First-principles data

[r2SCAN+rVV10] pseudomorphic Ir overlayer on Mo(100), 2-layer film (remark: the slab's magnetism may be an artefact): Φ = 4.97 eV, minimum first-layer–substrate Mo distance = 2.57 angstrom, mean Bader charge per first-layer atom = -0.51 e, magnitude of the Hirshfeld spin moment per top-layer atom = 0.04 μ_B, d-band center of the top layer relative to the Fermi level = -1.84 eV
[PBEsol on rescaled r2SCAN geometries] rhodium monosilicide in Pnma, free-standing wire, 0.62 nm across and running along [001],, modeled as a periodic Rh₇Si₇ cell of 14 atoms (remark: this method missed its lab check on elements' work functions): work function Φ = 4.46 eV